Calculated properties

crystal & space group & theory & result \\
\hline
tetragonal Al$_3$Co & #136 & DFT-PBE & net magnetic moment 0.00 μB per atom \\
trigonal NaKSO$_4$ & #164 & DFT-HSE06 & formation energy -1.88 eV per atom \\